r²SCAN gives neutral titanium on the palladium site (12-fold site) in TiPd5Si [#123] (supercell of 28 atoms) a mean outward NN displacement Δr around the defect of 0.006 Å and a maximum atomic displacement in the host lattice of 0.066 Å.

HSE12s predicts that Y3Zr2N4 [#164] has a D(E) averaged from about 0.4 eV below to about 0.4 eV above E_F of 0.335 states/eV per atom.

vdW-DF-cx predicts that a (0001) film of La2Pt6Zn (about 12 Å thick (on the ordered crystal's own axes), with Ni for the outermost Pt) has a vacuum work function of 4.24 eV.

HSE predicts that La3AuS6(110) surface [#2] (t_film = 3.6 Å) has a conduction band minimum below the vacuum level of 3.96 eV.

r²SCAN gives the (010) surface of HfTaNiSi2 [C2/m] (7.6 Å film) a vacuum work function of 4.45 eV.

r2SCAN+SOC predicts that a vanadium atom occupying a molybdenum lattice site in MoNi5 [#189] (substitution level 1/6) (remark: doubtful: it includes the strain energy of another functional's geometry) has a ΔE_sub of -0.63 eV.

r2SCAN+rVV10 gives MgLa2MnO6 [#148] a magnetization M of 0.30 μB/atom.

HSE12 gives ordered In0.2Ga0.4Al0.4N(110) surface [#107] (t_film = 4.3 Å) a computed direct band gap of 2.508 eV.

rSCAN predicts that Si3Ge2Sn(010) surface [#8] (8.0 Å layer with hydrogen surface passivation) (remark: doubtful: it includes the strain energy of another functional's geometry) has a surface energy referenced to the bulk and molecular H2 of 0.193 J/m^2.

rev-vdW-DF2 predicts that CdI2-type hafnium(IV) selenide has a volume per atom of 24.8 Å^3/atom.

r²SCAN predicts that a sheet of ZrTeSe4 [P2/m] (2 layers) has a computed energy gap of 1.13 eV.

TM gives the (100) surface of ThAsS [P4/nmm] (4.0 Å film) a vacuum work function of 4.75 eV.

r2SCAN+rVV10 predicts that an antimony atom occupying a tin lattice site (site 2 of 2) in NbMoSn2S8 [#25] (substitution level 1/4) has a ΔE_sub of 0.39 eV.

HSE12s gives a neutral O interstitial in Rh5GaS8 [I-4m2] (28-atom cell) (remark: doubtful: the run may have ended in a false, metastable or unconverged electronic or spin state) a D(E) averaged from about 0.4 eV below to about 0.4 eV above E_F of 0.265 states/eV per atom.

r2SCAN+D3(BJ) gives SrCu2Se2 [#164] an enthalpy of formation of -0.98 eV atom⁻¹.

GGA-PBEsol gives Zn substituting for Cu (site 2 of 2) in CoNi5Cu4 [P4/mmm] (25% Zn) a D(E) averaged from about 0.4 eV below to about 0.4 eV above E_F of 1.043 states/eV per atom, a spin polarization near the Fermi level of -24.04 %, a cell spin magnetic moment of 2.837 μ_B and a highest spin magnetic moment among all atomic sites of 1.735 μ_B.

GGA-PBEsol predicts that Mg3ZnAl3Ge2(10-10) surface [#189] (t_film = 5.8 Å) has a vacuum work function of 4.21 eV.

GGA-PBEsol gives MnRuCoSi(110) surface [#216] (t_film = 8.1 Å) a specific surface energy of 2.40 J/m^2.

GGA-PBEsol gives In2Te(0001) surface [#164] (t_film = 16.6 Å) a specific surface energy of 0.40 J/m^2.

HISS+SOC predicts that LuAlSi(100) surface [#63] (t_film = 7.9 Å) (remark: doubtful: it includes the strain energy of another functional's geometry) has a specific surface energy of 1.47 J/m^2.

r2SCAN+D3(BJ) predicts that an iodine atom occupying a selenium lattice site (site 2 of 3) in ordered WS0.5Se1.5 [#44] (8.33% I doping) has a unit-cell parameter a of 3.278 Å, a b of 26.34 Å, a c lattice constant of 5.660 Å, an average of the 3 shortest interatomic distances from the doping site of 2.813 Å and a volume change per atom of 2.245 %.

PET-MAD-S 1.6 (machine-learned potential) gives a hafnium atom occupying a zirconium lattice site (7-fold site) in Zr5Te4 [#87] (substitution level 1/15) a ΔE_sub of 0.48 eV.

r²SCAN predicts that SrGa2Al(001) surface [#62] (t_film = 11.4 Å) has a vacuum work function of 3.49 eV.

HSE gives Sc2IrCo(110) surface [#225] (t_film = 8.9 Å) a D(E) averaged from about 0.2 eV below to about 0.2 eV above E_F of 0.390 states/eV per atom, a spin polarization near the Fermi level of 10.72 % and a highest spin magnetic moment among all atomic sites of 1.735 μ_B.

HSE predicts that In2F3 [#12] has a volume per atom of 18.7 Å^3/atom.

PET-OMat-S (machine-learned potential) predicts that WNi2 [Immm] has an incompressibility of 242 GPa.

WC gives ScZrTaO6(100) surface [#102] (t_film = 7.2 Å) an IP of 7.37 eV.

HSE12s predicts that a sheet of Zr3TiS8 [R-3m] (2 layers) has a conduction band minimum below the vacuum level of 5.52 eV.

SevenNet-0 (machine-learned potential) predicts that SrPbSe2 [R-3m] (remark: without LO-TO splitting) has a top zone-centre optical mode of 140 1/cm.

r²SCAN predicts that Ca2Cu3Ge(10-10) surface [#194] (t_film = 13.8 Å) has a specific surface energy of 0.85 J/m^2.

HSE gives Y3Pd3Ag2(10-11) surface [#193] (t_film = 6.6 Å) a computed energy gap of 0.00 eV.

PBEsol+DMFT predicts that an iron atom occupying an iridium lattice site in Cr5Ir [#123] (substitution level 1/4) has a largest local d moment surviving at long times in the paramagnet of 2.016 μ_B and a highest instantaneous on-site magnetic moment of the d electrons of 2.429 μ_B.